## La2AgPdO6 (space group P-1)
HSE06 hybrid DFT results
theoretical energy gap: 1.02 eV